Calculated properties

Zn$_3$SnTe$_4$ (I-42m) / PBEsol0 / computed band gap: 1.29 eV
TiPt$_2$O$_6$ (P-31m) / TASK / computed band gap: 1.23 eV
CdMn$_2$SnO$_6$ (R3) / HSE06 / hole effective mass m$_h$* harmonically averaged over directions: 1.139 m0 / highest spin moment of any atom: 4.337 Bohr magnetons
Hf$_3$S$_5$Se (R3) / rVV10 / lowest zone-center optical phonon frequency (negative if imaginary): 51.21 cm-1
Y3Fe2Hg (P4/mmm) / PBEsol (remark: not the ground state) / volume: 20.6 Å³/atom
Y$_3$Sc$_5$O$_4$ (C2) / r2SCAN / volume: 17.3 Å³/atom
MgZn$_2$S$_2$Se (I-4m2) / PBE0 / computed band gap: 3.77 eV
CrB-type YCo (Cmcm) / PBEsol / volume: 19.2 Å³/atom